Q: What does Boltzmann equation in r2SCAN+rVV10 give for trigonal SnSiTe₃ (P-31m) (remark: without scattering by electrons; metallic, and in good metals electrons carry most of the heat; the lattice part leaves out scattering by electrons, so may be too high)?
A: The r2SCAN BTE phonon thermal conductivity κph in the direction of poorest heat conduction at 300 K is 0.95 W/(m·K) and the r²SCAN+rVV10 κl,avg at T = 300 K is 2.1 W/(m·K).